formula  system  functional  remark  result
the gas-phase abstraction GaF3 + SiH3 → GaF2 + SiH3F  -  PBE0-D3(BJ)//ωB97X-D3(BJ)  -  reaction enthalpy at 298 K -111.7 kJ/mol
α-quartz SiO2(0001) with 9.7 geminal silanols per nm²  recoil ejection of O from the surface, O atom 1.51 Å below the topmost atom, with 2 O-Si bonds to the surface, 12.93 eV recoil along the outward surface normal, 1.44 nm² cell, 0 K, single trajectory  r2SCAN molecular dynamics  -  rise of the O (at 58.15 fs) 3.53 Å; rise of the O (at 74.65 fs) 4.00 Å; rise of the O (at 92.65 fs) 4.51 Å
clean Cu(110) surface  HfCl4 adsorbed, A = 1.08 nm² per cell  r2SCAN+rVV10  -  shortest distance from the molecule's Hf to the surface's Cu 2.73 Å; shortest distance from the molecule's Cl to the surface's Cu 2.32 Å; elongation of the molecule's most stretched Hf-Cl bond on adsorption 7 %; net Bader charge of the adsorbed molecule -0.41 e
an extra Mo atom in amorphous Ta4N  relaxed from the largest voids, mean over sites  DFT-r2SCAN  not checked against measurements; a learned potential made the glass  solution energy (against bulk Mo) 0.44 eV